OH-terminated amorphous HfO2 (6.7 OH nm⁻²), surface O atom (bonded to O and 3 Hf; 4.6 Å below the adsorbate-free surface's top heavy atom; one of 2 alike) beside reacted ClF3 (split into ClF (with no bond to the surface) and 2 × F (on Hf)), areal coverage of 0.84 per square nanometer by r2SCAN on r2SCAN+rVV10 geometries (remark: one small patch, and a learned potential made the glass; other products may be lower; less sure, as electrons probably drifted into a level that the hole pulls down) => final-state Bader charge of O, including the core-hole charge -0.41 e